Compound; Symmetry; System; Theory; Remark; Result
Fe2P2O7 (iron(II) diphosphate); C2/m, no. 12; neutral O vacancy defect (VO) (site 3 of 3), simulation box of 33 atoms; SCAN0; -; total spin moment ms of the cell 24 μ_B
V2WGe6; C222, no. 21; -; HSE06; -; atomic volume 14.5 Å^3/atom
TiTaB3; Cmcm, no. 63; (001)-oriented surface, 7.7 Å thick; HSE06; -; calculated band-gap energy 0.00 eV
BaSr3Ag4As2Sb2; Cm, no. 8; -; PBEsol; -; calculated band-gap energy 0.00 eV
Sr3PSb; Pmmn; -; r2SCAN; -; "hole effective mass mh* harmonically averaged over directions 0.793 m0; modulus of rigidity (Hill average) 22.94 GPa; Hill Young's modulus EH 57.00 GPa; Voigt-Reuss-Hill Poisson ratio ν_VRH 0.242; longitudinal acoustic velocity (polycrystalline average) 4.108 km/s; transverse wave speed cT in a polycrystalline solid 2.395 km/s"
6H-barium ruthenium trioxide; P63/mmc, no. 194; N replacing O (NO) (site 1 of 2), substituted fraction x = 1/18; optB88-vdW; -; near-Fermi-level density of states (DOS, window half-width ≈ 0.4 eV) 0.633 states/eV per atom
PdSeICl; P-1; sheet, 2 layers; rev-vdW-DF2; doubtful: the cells may differ in a second way, such as a distortion that only some of them made, so their differences needn't come from the stated change; cleavage energy Ecl 0.32 J/m²
SrAu4Sn; F-43m, no. 216; neutral Au antisite on the Sn site (AuSn), supercell size: 24 atoms, reference: pure elements; MACE-MPA-0 (machine-learned potential); -; ΔEf -0.06 eV